Simulation summary

C6H4F8N2O6 (space group P-1) by DFT (LDA) (remark: doubtful) => average electron effective mass 8.73 m₀
LiNbO3-type TiMnO3, at a pressure of 2.5 GPa by DFT-PBEsol => magnetic moment 0.00 Bohr magnetons per atom